compound & space group & method & computed direct band gap [eV] \\
\hline
SnScBa & I4/mmm, tetragonal & r2SCAN & 0.09 \\